Formula & Space group & Case & Method & Remark & CBM depth below vacuum [eV] \\
\hline
LaVO4 & P4/nbm & (100) surface, 5.7 Å film & HISS & - & 3.09 \\
LaSbP$_{2}$(010) slab & Cm & 11.9 Å thick film & DFT-HSE06 & - & 4.25 \\
Fr2RbSb & P63/mmc & (0001) surface, 12.0 Å film & mBEEF & - & 1.66 \\
Sn$_{4}$HfSSe$_{9}$ & Cm & two-dimensional (2D) nanosheet, 1 layer thick & r2SCAN+D3(BJ) & doubtful & 5.53 \\
GaSeF & Pnnm & two-dimensional (2D) nanosheet, 2-layer-thick film & HSE06+D3 & - & 4.40 \\
SnSSe & C2/m & two-dimensional (2D) nanosheet, 2-layer-thick film & HSE06+D3 & - & 5.04 \\
MgCd2ZnS4 & R3m & (11-20) surface, 8.0 Å film & WC & - & 3.81 \\
Li2Ba2ThS5 & C2/m & (010) surface, 8.4 Å film & DFT-HSE06 & - & 2.23 \\
Sc$_{2}$Sb$_{2}$STe$_{5}$ & - & two-dimensional (2D) nanosheet & DFT-HSE06 & doubtful & 4.09 \\
Pt$_{2}$SnO$_{6}$ & C2/m & two-dimensional (2D) nanosheet, 2-layer-thick film & HSE06+D3 & - & 4.91 \\
WScN$_{3}$(010) slab & P2$_{1}$/m & 5.2 Å thick film & optB88-vdW & - & 3.18 \\
BiSbSe$_{2}$Te & R3m & two-dimensional (2D) nanosheet, 1 layer thick & rev-vdW-DF2 & - & 4.95 \\
Ge6SnTe8 & R-3 & sheet, 1 layer & HSEsol & - & 4.97 \\
B$_{2}$NAs & C2 & two-dimensional (2D) nanosheet, 2-layer-thick film & DFT (LDA) & - & 4.10 \\
WAg$_{2}$Se$_{4}$ & I-42m & two-dimensional (2D) nanosheet, 1 layer thick & rVV10 & - & 4.11 \\
Mg$_{2}$SrF$_{6}$(10-11) slab & P-31m & 13.6 Å thick film & HSE12 & - & 1.16 \\